- Pd7Au2 [C2/m, monoclinic]: DFT (PBEsol) mean density of states in a window of roughly ±0.4 eV centred on EF 1.506 states/eV per atom, Voigt–Reuss–Hill shear modulus 52.22 GPa, polycrystalline Young's modulus (Hill) 144.0 GPa, highest Γ-point phonon frequency of the simulation cell 198.6 1/cm, Poisson's ratio (Hill) 0.379, speed of sound (longitudinal, polycrystalline) 4.379 km/s
- L12 NbRu3, Al dopant on a Nb site, 12.5% Al: r2SCAN meta-GGA mean density of states in a window of roughly ±0.4 eV centred on EF 1.075 states/eV per atom
- MnCr2GeSe6 [R3, rhombohedral], neutral Cr vacancy (site 2 of 2), 30-atom cell: DFT (PBEsol) mean density of states in a window of roughly ±0.4 eV centred on EF 0.383 states/eV per atom, spin polarisation in the vicinity of the Fermi level 19.05 %, net spin magnetization integrated over the cell 21.86 Bohr magnetons, max. atomic spin moment ms 3.163 Bohr magnetons
- V2WSi6 [C222]: SCAN mean density of states in a window of roughly ±0.4 eV centred on EF 0.394 states/eV per atom
- Y2Ir4Ge3Si [P-4m2, tetragonal]: r2SCAN meta-GGA mean density of states in a window of roughly ±0.4 eV centred on EF 0.448 states/eV per atom
- PtSnNb2S8, neutral Pt-on-Nb antisite (site 2 of 2) in a sheet, 36-atom cell: GFN1-xTB (tight binding) mean density of states in a window of roughly ±0.4 eV centred on EF 0.377 states/eV per atom
- CrB-type NbB: r²SCAN+SOC mean density of states in a window of roughly ±0.4 eV centred on EF 0.229 states/eV per atom
- Ti3Si [Cmcm], Bi substituting for Si, 1 in 8: DFT (PBEsol) mean density of states in a window of roughly ±0.4 eV centred on EF 1.098 states/eV per atom
- IrInO4 [P2_1/c, monoclinic]: MS-PBEl mean density of states in a window of roughly ±0.4 eV centred on EF 0.505 states/eV per atom
- WSiC2 [R3m]: optB88-vdW mean density of states in a window of roughly ±0.4 eV centred on EF 0.364 states/eV per atom
- Ti5Cu [Cmmm, orthorhombic]: optB88-vdW mean density of states in a window of roughly ±0.4 eV centred on EF 1.514 states/eV per atom
- Sc10Ga3As3 [P-62m, hexagonal]: DFT-LDA mean density of states in a window of roughly ±0.4 eV centred on EF 0.784 states/eV per atom
- Sn3WSe8 [P-3m1, trigonal]: LDA+SOC mean density of states in a window of roughly ±0.4 eV centred on EF 0.490 states/eV per atom
- LaAuBi2 [P4/nmm, tetragonal], Lu dopant on a La site, 1 in 8: DFT (PBEsol) mean density of states in a window of roughly ±0.4 eV centred on EF 0.442 states/eV per atom
- LaYAl2 [P4/mmm, tetragonal]: HSE12 mean density of states in a window of roughly ±0.4 eV centred on EF 0.308 states/eV per atom
- RuRh2Ga3 [P-3m1, trigonal], neutral Rh vacancy (site 3 of 3), 36-atom cell: DFT (PBEsol) mean density of states in a window of roughly ±0.4 eV centred on EF 0.327 states/eV per atom